{"formula": "amorphous In-Ga-O with In:Ga = 2:1", "case": "In atom (bonded to 5 O and 1 H; to 5 O without the defect; 1.98 Å from the defect) at interstitial H (charge -1; as H on metal; nearest metals In at 1.8 Å, In at 2.0 Å, In at 3.0 Å, In at 3.4 Å and Ga at 3.5 Å)", "xc": "r²SCAN", "remark": "such values missed their lab check, which had only other elements; a learned potential made the glass; usually not the lowest form at this charge; includes a lasting rearrangement of the glass", "C_Q (e²qQ/h) of ¹¹⁵In [MHz]": 189, "quadrupole asymmetry parameter η": 0.73}
{"formula": "amorphous In-Zn-O with In:Zn = 2:1", "case": "In atom (bonded to 5 O; 3.64 Å from the defect) at an O vacancy holding two H (charge +2; as one H on metal and a hydroxyl; the missing O was bonded to 2 In and 2 Zn; nearest metals Zn at 2.2 Å, In at 2.2 Å, Zn at 2.3 Å, In at 2.6 Å and In at 2.9 Å)", "xc": "HSE06 on r²SCAN geometries", "remark": "such values missed their lab check, which had only other elements; a learned potential made the glass; includes a lasting rearrangement of the glass", "C_Q (e²qQ/h) of ¹¹⁵In [MHz]": -251}